{"formula": "InGaZnO4 in the amorphous phase", "case": "O atom (bonded to 1 Ga and 2 Zn; 4.00 Å from the defect) at an O vacancy holding one H (charge -1; as H on metal; the missing O was bonded to 1 Ga and 2 Zn; nearest metals Ga at 1.7 Å, Zn at 1.9 Å, Zn at 2.1 Å, Ga at 3.2 Å and Ga at 3.6 Å)", "xc": "r2SCAN", "remark": "such values missed their lab check; a learned potential made the glass; it may ionize in a larger cell; metals trap two of the electrons, and in HSE06 such forms are almost never as stable as charge +1", "C_Q (e²qQ/h) of ¹⁷O [MHz]": 5.36, "quadrupolar asymmetry": 0.39}
{"formula": "a-In–Ga–Zn–O with cation ratio In:Ga:Zn = 2:1:1", "case": "O atom (bonded to 3 In and 1 Zn; 3.10 Å from the defect) at an O vacancy holding one H (charge +1; as H on metal; the missing O was bonded to 2 In, 1 Ga and 1 Zn; nearest metals In at 2.1 Å, Zn at 2.2 Å, In at 2.2 Å, Ga at 2.5 Å and Zn at 3.0 Å)", "xc": "LAK on r²SCAN geometries", "remark": "such values missed their lab check; a learned potential made the glass; the sign means little, as η is near 1", "C_Q (e²qQ/h) of ¹⁷O [MHz]": 1.74}
{"formula": "a-In–Ga–Zn–O with cation ratio In:Ga:Zn = 2:1:3", "case": "O atom (neighbours Ga at 1.87 Å (which has 4 O), In at 2.15 Å (6 O), In at 2.19 Å (5 O), In at 2.62 Å (5 O); 2.85 Å from the defect) at interstitial H (charge -1; as H on metal; nearest metals In at 1.7 Å, Ga at 2.6 Å, Zn at 2.7 Å, Ga at 2.8 Å and Zn at 3.1 Å)", "xc": "r2SCAN", "remark": "such values missed their lab check; a learned potential made the glass; usually not the lowest form at this charge; includes a lasting rearrangement of the glass", "C_Q (e²qQ/h) of ¹⁷O [MHz]": 3.86, "quadrupolar asymmetry": 0.17}
{"formula": "indium zinc oxide (amorphous, 1 In per 3 Zn)", "case": "O atom (bonded to 2 In and 2 Zn; 2.89 Å from the defect) at an O vacancy holding one H (charge -1; as H on metal; the missing O was bonded to 2 In and 2 Zn; nearest metals Zn at 1.8 Å, In at 2.0 Å, In at 2.3 Å, Zn at 2.4 Å and Zn at 3.3 Å)", "xc": "LAK on r²SCAN geometries", "remark": "such values missed their lab check; a learned potential made the glass; it may ionize in a larger cell; metals trap two of the electrons, and in HSE06 such forms are almost never as stable as charge +1", "C_Q (e²qQ/h) of ¹⁷O [MHz]": 2.21}